{"formula": "a free-standing (100) film of 6 cation layers cut from monoclinic (P21/c) ZrO2", "case": "with 2 HCl taken up on each face per 28 Å² cell", "xc": "HSE06 on r2SCAN+rVV10 geometries", "remark": "not checked against measurements; sensitive to the arrangement of H; the k-mesh can miss a band edge", "average bulk-based EA of the two surfaces [eV]": 4.18}